{"formula": "BaPd2InGe", "sg": "P4/nmm", "case": "(100) surface, 6.7 Å film", "xc": "HSEsol", "work function [eV]": 3.44}
{"formula": "NiAs-type BaO", "sg": "P63/mmc", "case": "(10-10) surface, 9.7 Å film", "experimental value": "bulk BaO (Fm-3m): band gap = 3.9 eV", "xc": "BLYP", "remark": "doubtful", "computed Eg [eV]": 1.77}